First-principles data

Formula; System; Theory; Remark; E(ε) − E(0) [meV/atom]
tetra-auricupride (AuCu); +1.5% biaxial strain in the (001) plane; PBEsol+D3(BJ); doubtful; 2.255